{"formula": "NiS2", "sg": "R-3m", "xc": "HSE06", "calculated monolayer energy gap [eV]": 1.05}
{"formula": "Ag1 Br4 Mn1", "sg": "C2/m, No. 12", "xc": "r²SCAN+U+rVV10", "calculated monolayer energy gap [eV]": 0.00, "calculated single-layer bandgap for one spin direction [eV]": 3.55}
{"formula": "dysprosium trichloride (DyCl3)", "sg": "Cmcm, No. 63", "xc": "r²SCAN+rVV10", "remark": "4f levels left out", "calculated monolayer energy gap [eV]": 4.36}
{"formula": "Sb1 Se3 Si1", "sg": "R-3, No. 148", "xc": "r²SCAN+rVV10", "calculated monolayer energy gap [eV]": 1.42, "calculated monolayer direct band gap [eV]": 1.84, "calculated monolayer band gap with spin-orbit coupling [eV]": 1.34}
{"formula": "Ge2 I6 Sn1", "sg": "C2/m, No. 12", "xc": "HSE06", "calculated monolayer energy gap [eV]": 2.51}
{"formula": "plumbous oxide (PbO)", "sg": "Pbcm, No. 57", "xc": "r²SCAN+rVV10", "calculated monolayer energy gap [eV]": 3.15, "calculated monolayer direct band gap [eV]": 3.25, "calculated monolayer band gap with spin-orbit coupling [eV]": 3.02}
{"formula": "C8H6CuN3", "sg": "P21/c, No. 14", "xc": "HSE06", "calculated monolayer energy gap [eV]": 2.64}
{"formula": "In1 Si1 Te3", "sg": "P-31m, No. 162", "xc": "HSE06", "calculated monolayer energy gap [eV]": 1.47}
{"formula": "Cl1 In1 O3 Se1", "sg": "Pbca, No. 61", "xc": "HSE06", "calculated monolayer energy gap [eV]": 5.20}
{"formula": "BiSbI6", "sg": "C2", "xc": "r²SCAN+rVV10", "calculated monolayer energy gap [eV]": 2.57, "calculated monolayer direct band gap [eV]": 2.70, "calculated monolayer band gap with spin-orbit coupling [eV]": 1.73}
{"formula": "Y3C2", "sg": "R-3m", "xc": "r²SCAN+rVV10", "calculated monolayer energy gap [eV]": 0.00}
{"formula": "copper monoiodide (CuI)", "sg": "P-3m1, No. 164", "xc": "HSE06", "calculated monolayer energy gap [eV]": 3.38}
{"formula": "Cr1 P1 S1 Se3", "sg": "C2/m, No. 12", "xc": "r²SCAN+rVV10", "calculated monolayer energy gap [eV]": 0.94, "calculated monolayer minimum same-spin direct bandgap [eV]": 1.28}
{"formula": "hafnium(IV) sulfide (HfS2)", "sg": "R-3m, No. 166", "xc": "HSE06", "calculated monolayer energy gap [eV]": 2.13}
{"formula": "GeSiSe3", "sg": "C2/m", "xc": "HSE06", "calculated monolayer energy gap [eV]": 1.90}
{"formula": "CmSeI", "sg": "Pmmn, No. 59", "xc": "HSE06", "calculated monolayer energy gap [eV]": 3.25}